Computed values

r2SCAN+rVV10 predicts that orthorhombic RuPoBr6 (space group Fdd2) has a density of 5.27 g/cm³, an energy above competing phases of 37 meV/atom and a cohesive energy of 2.67 eV/atom. r2SCAN+rVV10 predicts that La2TiWS6 (space group P4/mcc) has a density of 5.57 g/cm³, an energy above competing phases of 258 meV/atom, a cohesive energy of 5.66 eV/atom and a states at Fermi level of 0.22 per eV per atom. DFT-r2SCAN predicts that tetragonal CoSrGe (space group I4_1md) has a density of 5.32 g/cm³, an energy above competing phases of 252 meV/atom, a cohesive energy of 3.70 eV/atom and a states at Fermi level of 0.27 per eV per atom. DFT-r2SCAN predicts that delafossite GaCuO2 has a density of 6.30 g/cm³, an energy above competing phases of -12 meV/atom and a cohesive energy of 4.61 eV/atom. Experimentally, GaCuO2 (R-3m) has a density of 6.034 g/cm³ (X-ray).